* hexagonal Li₉Ge₄ in P6₃/mmc: DFT-PBEsol average DOS within approximately ±0.4 eV of the Fermi level 0.203 states/eV per atom
* orthorhombic SnGe₇ in Amm2, +2% [100] uniaxial strain: DFT-PBEsol maximum first-shell Sn–neighbour separation r_max 2.600 angstrom, average strain perpendicular to the loading direction -0.463 %
* monoclinic Al₃InP₂As₂ in Pm, (001) biaxial strain, ε = +2.4%: DFT-PBE maximum first-shell Al–neighbour separation r_max 2.508 angstrom, out-of-plane strain ε⊥ for the (001) orientation -1.190 %
* 4H-carborundum in P6₃mc, (0001) biaxial strain, ε = -2.4%: DFT-r2SCAN E_strained − E_unstrained 24.76 meV atom⁻¹, mean in-plane stress σ∥ (positive = tensile) -16.67 GPa
* rutile-type ferrous fluoride, (001) biaxial strain, ε = +2%: WC magnetization M 0.0 Bohr magnetons per atom [lab value: FeF2 (amorphous): saturation moment per atom 1.3 μB (film, approximate; saturated at high field, below 21 K, magnetization)]
* W3CP2 in R32: DFT-PBEsol V/N 13 Å³ per atom
* monoclinic Sn₆Cu₅Pt in C2/m, (001) biaxial strain, ε∥ = +3%, ε⊥ = 0: DFT-PBEsol ⟨dNN⟩ 2.630 angstrom, minimum first-shell coordination distance d_min of Sn 2.689 angstrom, maximum first-shell Sn–neighbour separation r_max 2.811 angstrom
* CuMg4As3 in P-6m2: DFT-PBEsol average DOS within approximately ±0.2 eV of the Fermi level 0.173 states/eV per atom